When ordered Al0.5Ga0.5P [P-4m2] (1/1 superlattice) is calculated with PBE+D3, the volume is 20.8 Å³ per atom.

We ran PET-OMAD-S (machine-learned potential) on In6AsPSb4 [P3m1] (1 + 1 superlattice) and found that its energy of formation is -0.08 eV per atom.

We ran GGA-PBEsol on OsRu [P-6m2] (1/1 superlattice) and found that its resistivity times mean free path, ρλ (along c) is 4.117 10⁻¹⁶ Ω m².

We ran r²SCAN on Ba2Ag2BiAs [P-6m2] (1 + 1 superlattice) and found that its density of states within about 0.4 eV of the Fermi level is 0.065 states/eV per atom.